With ωB97X-D3(BJ), we obtain for gaseous PS2 (name: phosphorus disulfide) a P–S distance (center to ligand) of 1.898 Å and a S–P–S angle of 133 °.